DFT results

formula & space group & system & functional & remark & result \\
\hline
tetragonal NbLuSi & P4/nmm & - & DFT (PBEsol) & - & V/N 19.2 A^3/atom \\
monoclinic AuTlI₂ & C2/m & +0.5% uniaxial strain along [001] & SCAN+rVV10 & - & V/N 40.0 A^3/atom \\
antiperovskite SnCa₃O & - & - & r2SCAN meta-GGA & doubtful: the gap is so narrow that the bands may be crossed or inverted & calculated band gap 0.14 eV \\
Au2In2Sb & P-3m1 & -1.5% uniaxial strain along [11-20] & r2SCAN meta-GGA & - & lattice parameter along the a axis 4.523 Å; unit-cell edge length c 6.919 Å; volumetric mass density 10.27 g/cm3; average nearest-neighbor distance ⟨dNN⟩ 2.811 Å; shortest Au–neighbor distance in the first coordination shell 2.768 Å; longest Au bond length in the first coordination shell 2.997 Å \\
tetragonal InAg₂Zr & P4mm & - & DFT (PBEsol) & - & bulk modulus K 109 GPa \\
orthorhombic Bi₄YLa₃ & Cmmm & - & HSE06 hybrid DFT & without LO-TO splitting & highest phonon wavenumber at q = 0 (without LO–TO splitting) 149 1/cm \\
tetragonal GaZn₂SrSi & I4mm & - & DFT (PBEsol) & without LO-TO splitting & highest phonon wavenumber at q = 0 (without LO–TO splitting) 319 1/cm \\
orthorhombic Bi₃Zn₄Ba₂P & C222 & +3% biaxial strain in the (001) plane, other dimensions held & HSE06 hybrid DFT & doubtful & DOS within ~0.2 eV of EF 0.222 states/eV per atom; strain energy 15.36 meV atom⁻¹ \\